Calculated properties

## Si2CGe(11-20) (space group R3m, No. 160), 3.6 Å thick film
DFT (PBE) results
mean distance to the nearest neighbour: 1.950 Å
distance between the film's outermost nuclei: 2.744 Å
shortest distance between two atoms: 1.818 Å

## Ta (space group Pm-3n)
revPBE results
density of states within about 0.2 eV of the Fermi level: 0.945 states/eV per atom